Simulation summary

Compound & System & Functional & Adsorption energy E_ads (negative = exothermic) [eV] \\
\hline
MeOH adsorbed on bare monoclinic HfO2(-111) & coverage 0.76 × 10¹⁴ cm⁻², molecular state & RPBE-D3//r2SCAN+rVV10 & -1.17 \\